{"formula": "LaCoPO (lanthanum cobalt oxyphosphide)", "sg": "#129", "case": "temperature: 300, mass of: O, mass: 64.0", "xc": "Boltzmann equation in the hybrid HSE06, with O's mass set to 64", "average fractional linewidth Γ/ω at T = 300 K from the HSE06 phonon BTE with a fictitious mass for one atomic species [%]": 0.58, "wave-like tunneling fraction of κ_L at 300 K from the HSE06 Boltzmann transport equation with one element's atomic mass altered [%]": 0.62, "proportion of heat-carrying phonon scattering due to 4-phonon interactions at 300 K (Peierls-Boltzmann equation, HSE06 hybrid functional, one element assigned a different mass) [%]": 8.0, "MFP above which phonons carry half of the heat at 300 K (HSE06 Boltzmann transport, mass of one element altered) [nm]": 34.1}
{"formula": "Ba3Lu4O9", "sg": "#146", "case": "temperature: 300, mass of: Ba, mass: 9.0", "xc": "Boltzmann equation in the hybrid HSE06, with Ba's mass set to 9", "average fractional linewidth Γ/ω at T = 300 K from the HSE06 phonon BTE with a fictitious mass for one atomic species [%]": 14.07}
{"formula": "Zr3PdC", "sg": "Cmcm", "case": "temperature: 300, mass of: C, mass: 36.0", "xc": "Boltzmann equation in the hybrid HSE06, with C's mass set to 36", "average fractional linewidth Γ/ω at T = 300 K from the HSE06 phonon BTE with a fictitious mass for one atomic species [%]": 0.62, "wave-like tunneling fraction of κ_L at 300 K from the HSE06 Boltzmann transport equation with one element's atomic mass altered [%]": 1.47, "proportion of heat-carrying phonon scattering due to 4-phonon interactions at 300 K (Peierls-Boltzmann equation, HSE06 hybrid functional, one element assigned a different mass) [%]": 4.0, "MFP above which phonons carry half of the heat at 300 K (HSE06 Boltzmann transport, mass of one element altered) [nm]": 25.6}
{"formula": "Cd2MnTe3", "sg": "#156", "case": "temperature: 300, mass of: Mn, mass: 112.4", "xc": "Boltzmann equation in the hybrid HSE06, with Mn's mass set to 112.4", "average fractional linewidth Γ/ω at T = 300 K from the HSE06 phonon BTE with a fictitious mass for one atomic species [%]": 1.98, "wave-like tunneling fraction of κ_L at 300 K from the HSE06 Boltzmann transport equation with one element's atomic mass altered [%]": 1.44, "proportion of heat-carrying phonon scattering due to 4-phonon interactions at 300 K (Peierls-Boltzmann equation, HSE06 hybrid functional, one element assigned a different mass) [%]": 25.1, "MFP above which phonons carry half of the heat at 300 K (HSE06 Boltzmann transport, mass of one element altered) [nm]": 158.7}